r²SCAN+rVV10//rev-vdW-DF2 predicts that Ir(CH$_{2}$CHCH$_{2}$)(CO)$_{3}$* dissociation into Ir(CO)$_{3}$* and CH$_{2}$CHCH$_{2}$* on Ir(211) with 7.7 preadsorbed NH per nm² (supercell area of 1.82 nm²) (remark: the same calculation in rev-vdW-DF2 missed its lab check on clean surfaces' barriers; the barrier may be far too high, as the path may not begin at the reactant's lowest pose) has an energy of the activated complex relative to the reactant in the gas phase of -2.75 eV and a transition-state energy relative to that on the clean surface, both referenced to the gas phase of 1.64 eV.
optB88-vdW//rev-vdW-DF2 predicts that the surface reaction SiH$_{4}$* → SiH$_{3}$* + H* over Ru(0001) at a Me-amd coverage of 3.1 per nm² (1.59 nm² cell, Me-amd: N,N'-dimethylacetamidinate) (remark: the same calculation in rev-vdW-DF2 missed its lab check on clean surfaces' barriers; any barrier to entering the layer is left out) has an energy of the activated complex relative to the reactant in the gas phase of -1.54 eV.
RPBE//rev-vdW-DF2 gives CO(ads) → C(ads) + O(ads) on Mo(110) covered with 6.2 Br atoms nm⁻² (supercell area of 1.12 nm²) (remark: the barrier may be too high, as the path starts above the reactants' lowest state; any barrier to entering the layer is left out) an energy of the activated complex relative to the reactant in the gas phase of 0.07 eV.
r²SCAN+rVV10//rev-vdW-DF2 predicts that CH$_{3}$CH$_{2}$I* decomposition to CH$_{2}$CH$_{2}$I* + H* over Rh(111) in the presence of coadsorbed ethylcyclopentadienyl (EtCp) at 1.9 nm⁻² (supercell area of 1.57 nm²) (remark: the same calculation in rev-vdW-DF2 missed its lab check on clean surfaces' barriers; the barrier may be too high, as the path starts above the reactants' lowest state; any barrier to entering the layer is left out; only an estimate, as no saddle converged; the slab's lower magnetic state isn't used; a reactant or product has no intact minimum; further bonds break past the saddle) has an energy of the activated complex relative to the reactant in the gas phase of -0.36 eV.